Calculated properties

Mg3Pd3Ga2 [Cmcm], (001) surface, 13.1 Å film
functional: HSE12s
vacuum work function: 4.32 eV